formula  space group  case  measured  method  result
Heusler AlCo<sub>2</sub>Ti  Fm-3m  -  -  MACE-MPA-0 (machine-learned potential)  lowest q = 0 optical phonon frequency ν<sub>opt</sub> (minus sign if imaginary) 224.9 cm⁻¹
NbAuAl2  P4/mmm  -1% biaxial strain in the (100) plane  -  hybrid DFT (HSE06)  lowest q = 0 optical phonon frequency ν<sub>opt</sub> (minus sign if imaginary) 86.01 cm⁻¹
Sc2Ni2Si  Immm  -  -  vdW-DF2  lowest q = 0 optical phonon frequency ν<sub>opt</sub> (minus sign if imaginary) 146.0 cm⁻¹
Sc2ZnSnO6  R3  -  -  r2SCAN+D3(BJ)  lowest q = 0 optical phonon frequency ν<sub>opt</sub> (minus sign if imaginary) 120.1 cm⁻¹; average ε<sub>∞</sub> 4.285; direction-averaged n(0) 2.070; optical anisotropy Δn (n<sub>e</sub> − n<sub>o</sub>) -0.054
ordered CaS<sub>0.25</sub>Se<sub>0.75</sub>  Cmmm  -  -  DFT (r2SCAN)  lowest q = 0 optical phonon frequency ν<sub>opt</sub> (minus sign if imaginary) 91.77 cm⁻¹; average ε<sub>∞</sub> 4.963; direction-averaged n(0) 2.228
In<sub>4</sub>ZnCdO<sub>8</sub>  R3m  +1.6% biaxial strain in the (0001) plane, other dimensions held  -  hybrid DFT (HSE06)  lowest q = 0 optical phonon frequency ν<sub>opt</sub> (minus sign if imaginary) 75.55 cm⁻¹
zirconium dioxide  P4<sub>2</sub>/nmc  -  thermal conductivity = 3 W/(m K) (tetragonal (Y-TZP), ceramic, yttria-stabilised), thermal conductivity = 2.3 W/(m K) (TZP ceramic)  DFT-PBEsol  lowest q = 0 optical phonon frequency ν<sub>opt</sub> (minus sign if imaginary) 117.7 cm⁻¹; Tr(κ<sub>L</sub>)/3 at 300 K 5.631 W/(m K); lattice thermal conductivity κ<sub>L</sub> along c at 300 K 4.426 W/(m K); mean phonon thermal conductivity κ<sub>ph</sub> at 300 K, excluding phonon-isotope scattering 5.652 W/(m K)
silver zinc phosphate  I-4  -  -  DFT-PBEsol  lowest q = 0 optical phonon frequency ν<sub>opt</sub> (minus sign if imaginary) 48.83 cm⁻¹; Tr(κ<sub>L</sub>)/3 at 300 K 0.979 W/(m K); κ<sub>L</sub> perpendicular to c at 300 K 1.027 W/(m K); lattice thermal conductivity κ<sub>L</sub> along c at 300 K 0.881 W/(m K); mean phonon thermal conductivity κ<sub>ph</sub> at 300 K, excluding phonon-isotope scattering 0.980 W/(m K)
ZnNaRbS<sub>2</sub>  C2/c  -  -  DFT (r2SCAN)  lowest q = 0 optical phonon frequency ν<sub>opt</sub> (minus sign if imaginary) 39.66 cm⁻¹; average ε<sub>∞</sub> 3.714; direction-averaged n(0) 1.927
ZnCuAs  P6<sub>3</sub>mc  +0.8% biaxial strain in the (11-20) plane  -  PET-MAD-S 1.6 (machine-learned potential)  lowest q = 0 optical phonon frequency ν<sub>opt</sub> (minus sign if imaginary) 30.18 cm⁻¹
K3Na6As2P  Immm  +3% biaxial strain in the (010) plane  -  HSE03  lowest q = 0 optical phonon frequency ν<sub>opt</sub> (minus sign if imaginary) 31.98 cm⁻¹
Y3Zn2CdIn6  C2/m  +1% uniaxial strain along [010]  -  PET-OMAD-S (machine-learned potential)  lowest q = 0 optical phonon frequency ν<sub>opt</sub> (minus sign if imaginary) 34.67 cm⁻¹
SnPb<sub>3</sub>S<sub>4</sub>  R-3m  +1.2% biaxial strain in the (0001) plane  -  DFT (r2SCAN)  lowest q = 0 optical phonon frequency ν<sub>opt</sub> (minus sign if imaginary) -59.60 cm⁻¹
Pd<sub>5</sub>ZnAs  P4/mmm  on the lattice of MgPd5As  -  MACE-MPA-0 (machine-learned potential)  lowest q = 0 optical phonon frequency ν<sub>opt</sub> (minus sign if imaginary) 76.83 cm⁻¹
Ga<sub>2</sub>MgSiN<sub>4</sub>  I-42m  -  -  r2SCAN+D3(BJ)  lowest q = 0 optical phonon frequency ν<sub>opt</sub> (minus sign if imaginary) 213.6 cm⁻¹; average ε<sub>∞</sub> 4.758; direction-averaged n(0) 2.181; optical anisotropy Δn (n<sub>e</sub> − n<sub>o</sub>) 0.017
NbRb<sub>2</sub>CsSe<sub>3</sub>Te  Cm  +1% uniaxial strain along [010]  -  DFT (r2SCAN)  lowest q = 0 optical phonon frequency ν<sub>opt</sub> (minus sign if imaginary) 29.40 cm⁻¹